Computed values

monoclinic NiCu2Sn4(001) surface (C2/m, No. 12), t_film = 10.3 Å by BEEF-vdW => E_vac − E_F 4.45 eV